Computed values

formula	system	functional	remark	result
wurtzite ZnO with 25% Ca on the cation sublattice	(0001) film, biaxial strain ε = -2%, one quasi-random cation arrangement in a Zn36Ca12O48 cell	HSE06 on r²SCAN+rVV10 geometries	this method missed its lab check	calculated band-gap energy (counting any defect levels) 3.18 eV
rutile TiO2 with 1 Y for Ti and 1 P for Ti in 16 formula units	lowest arrangement found, stress-free, space group P1	HSE06 on r²SCAN+rVV10 geometries	not checked against measurements; the rutile cell can't hold a distortion that may lower it	calculated band-gap energy 3.60 eV
polar orthorhombic (Pca21) Hf0.5Zr0.5O2 with Ce on 6.25% of the cation sites	clamped to the polar phase's (001) plane at +3% biaxial strain, in its own lowest orientation, one quasi-random Hf15Zr15Ce2O64 cell	PBEsol	not checked against measurements	calculated band-gap energy (counting any defect levels) 2.01 eV
an α-In2Se3-type monolayer of In2SSe2 (S-In-Se-In-Se from the bottom)	the polar form is the one with its fourfold metal below, in the reversed form with its fourfold metal above, on the polar form's lattice	PBEsol	not checked against measurements	calculated band-gap energy 1.00 eV
a CuInP2S6-type monolayer of CuInP2Se6	at -1% biaxial strain, relaxed from a polar start, dipole pointing up	HSE06 on r²SCAN+rVV10 geometries	not checked against measurements	calculated band-gap energy 2.10 eV
zinc-blende-type ZnO alloyed with Na and In at cation fractions of 4.17% and 4.17%, respectively	σ = 0, single SQS configuration, Zn44Na2In2O48	HSE06 on r²SCAN+rVV10 geometries	this method missed its lab check	calculated band-gap energy (counting any defect levels) 1.84 eV
bilayer of WSiGeN4 (N-Ge-N-W-N-Si-N from the bottom) on WSi2N4 in AbBcBbA BcCaCcB stacking	anion positions in capital letters, lowest plane first, strained to remove the lattice mismatch	HSE06 on r²SCAN+rVV10 geometries	not checked against measurements	calculated band-gap energy 1.79 eV
wurtzite AlN co-doped with Ca (16.7% of cation sites) and Ti (16.7% of cation sites)	film orientation (0001), biaxial strain +2%, one Al32Ca8Ti8N48 SQS, switching path: uniform, via layered hexagonal	HSE06 on r²SCAN+rVV10 geometries	-	calculated band-gap energy (at the transition state) 1.47 eV